DFT results

1. 4H-silicon carbide (space group P63mc), Mg_Si-Al_Si complex, 4H polytype, charge 0, spin 3/2, on the hexagonal site of Si and the quasi-cubic site of Si, about Cs symmetry, nucleus: Si with 4 C at 1.86 to 1.89 Å, 3.69 Å from the atom with the most spin, mean of 2 alike: HSE (remark: the isotropic part lacks core polarization) smallest-magnitude principal value of the ²⁹Si hyperfine tensor 8.05 MHz, median-magnitude eigenvalue of A(²⁹Si) 9.27 MHz, ²⁹Si HF tensor principal value A_ii (largest in magnitude) 9.59 MHz